DFT results

Ni₅Si, slab model of the (010) surface, roughly 11 Å in thickness, outermost Ni sites occupied by Pt / HSE06 / electronic density of states near the Fermi level (within about 0.2 eV) 0.236 states/eV per atom / spin polarization near EF 3.95 % / maximum site-projected spin moment 0.899 μB
Ru₂CuAl₃ (Pmma, #51), (001) slab, 12.6 Å thick / HSE12s / electronic density of states near the Fermi level (within about 0.2 eV) 0.332 states/eV per atom
Pt₃Ag₇, slab model of the (110) surface, roughly 9 Å in thickness, a {111} face of the cubic parent, outermost silver substituted with mercury / LDA (remark: doubtful) / electronic density of states near the Fermi level (within about 0.2 eV) 0.511 states/eV per atom
LaNi₄In₆ (I4̄2m, #121), (001) slab, 4.7 Å thick / PBEsol / electronic density of states near the Fermi level (within about 0.2 eV) 0.572 states/eV per atom
Sr₂Ag₂Ge, slab model of the (010) surface, approximately 12 Å thick, indexed in the unit cell of the ordered structure / PBEsol / electronic density of states near the Fermi level (within about 0.2 eV) 0.443 states/eV per atom
Ti7Nb3, (100) film, about 13 Å thick (on the ordered crystal's own axes), with Zr for the outermost Ti / HISS / electronic density of states near the Fermi level (within about 0.2 eV) 0.935 states/eV per atom
Ti₄CuZn (P4/mmm, #123) / r²SCAN / electronic density of states near the Fermi level (within about 0.2 eV) 0.750 states/eV per atom
TaMo₈ (I4/mmm, #139), (110) slab, 20.0 Å thick / r²SCAN / electronic density of states near the Fermi level (within about 0.2 eV) 0.632 states/eV per atom
PdAuIn₂ (P4/mmm, #123), (110) slab, 4.7 Å thick / HSE06 (remark: doubtful: the k-mesh, or the interpolation on it, may be too coarse) / electronic density of states near the Fermi level (within about 0.2 eV) 0.222 states/eV per atom
Sc₆RhAs₂ (P6̄2m, #189), (101̄0) slab, 6.3 Å thick / r²SCAN+SOC / electronic density of states near the Fermi level (within about 0.2 eV) 0.954 states/eV per atom
ZrCoSi (Pnma, #62), (100) slab, 9.6 Å thick / r²SCAN+rVV10 / electronic density of states near the Fermi level (within about 0.2 eV) 0.587 states/eV per atom
TiRu₃Al₂, slab model of the (010) surface, t_film ≈ 13 Å, surface ∥ parent {110}_cubic / WC / electronic density of states near the Fermi level (within about 0.2 eV) 0.790 states/eV per atom
Rh₂AgZn₃ (Cmmm, #65), (010) slab, 12.7 Å thick / PBEsol / electronic density of states near the Fermi level (within about 0.2 eV) 0.320 states/eV per atom
GdCd₃ (P6₃/mmc, #194), (101̄0) slab, 11.4 Å thick / HSEsol (remark: doubtful) / electronic density of states near the Fermi level (within about 0.2 eV) 0.551 states/eV per atom
Sr₂Ag₂In (P4/mbm, #127), (101) slab, 9.4 Å thick / r²SCAN / electronic density of states near the Fermi level (within about 0.2 eV) 0.610 states/eV per atom
Y₃Ir₂AgIn₃ (P6̄2m, #189), (101̄0) slab, 13.1 Å thick / optB88-vdW (remark: doubtful) / electronic density of states near the Fermi level (within about 0.2 eV) 0.574 states/eV per atom
HfZrB₄ (P6/mmm, #191), (112̄0) slab, 7.9 Å thick / PBEsol / electronic density of states near the Fermi level (within about 0.2 eV) 0.447 states/eV per atom
Zr₂SeTe₃ (Pm, #6), two-dimensional structure, 1L / MS1 / electronic density of states near the Fermi level (within about 0.2 eV) 0.197 states/eV per atom
Mg₃La₃Pt₂Pd (P6̄2m, #189) / WC / electronic density of states near the Fermi level (within about 0.2 eV) 0.751 states/eV per atom
Zr₂IrP (P2₁/m, #11) / BEEF-vdW / electronic density of states near the Fermi level (within about 0.2 eV) 0.727 states/eV per atom
Co₂PtNi₄ (Imm2, #44) / AM05 / electronic density of states near the Fermi level (within about 0.2 eV) 1.179 states/eV per atom / spin polarization near EF -70.32 % / maximum site-projected spin moment 1.734 μB
IrBi₂ (C2/m, #12) / HSE06 / electronic density of states near the Fermi level (within about 0.2 eV) 0.416 states/eV per atom
Nb₂RhS₆ (C2/m, #12), two-dimensional structure, 1L / rMS-RPBEl / electronic density of states near the Fermi level (within about 0.2 eV) 0.246 states/eV per atom
FeSb2O6, (100) film, about 9 Å thick / HSE06 / electronic density of states near the Fermi level (within about 0.2 eV) 0.103 states/eV per atom / spin polarization near EF -84.47 % / maximum site-projected spin moment 3.943 μB